First-principles data

- BeGa₂O₄ [R3̄, no. 148]: hybrid DFT (HSE06) theoretical least direct gap 5.00 eV
- BaSe2 [C2221]: hybrid DFT (HSE06) theoretical least direct gap 1.72 eV